First-principles data

Cu₂ZnSnSe₄ (CZTSe) in I-42m, #121, O-on-Se substitution, 1 in every 16 substituted; MACE-MPA-0+D3(BJ) (machine-learned potential); substitution energy E_sub -1.0 eV
CuRh₂Si in Fm-3m, #225, Zn-on-Cu substitution, 1 in every 8 substituted; r2SCAN-L (remark: doubtful: it includes the strain energy of another functional's geometry); substitution energy E_sub -0.6 eV
BiInMg₂ in P4/mmm, #123, Sn-on-Bi substitution, 1 in every 8 substituted; r²SCAN; substitution energy E_sub 0.0 eV
MgScSe₂ in R3m, #160, S-on-Se substitution (site 1 of 2), 1 in every 14 substituted; HSE; substitution energy E_sub -0.3 eV
Sn2Ge3SSe4 in Cm, Al substituting for Sn (next to 6 Se), 1 in 6; PET-OMAD-S (machine-learned potential); substitution energy E_sub -0.2 eV
K2Pb2O3 in I213, F substituting for O, 1 in 12; r2SCAN+rVV10; substitution energy E_sub -0.7 eV
Ta4V2Si5 in C2/c, Sb substituting for Si (next to 3 Si, 5 Ta and 2 V), 1 in 20; SevenNet-0 (machine-learned potential); substitution energy E_sub 1.4 eV
Au3Cu in Pmmn, Hg substituting for Au (site 2 of 2), 1 in 24; r²SCAN; substitution energy E_sub 0.3 eV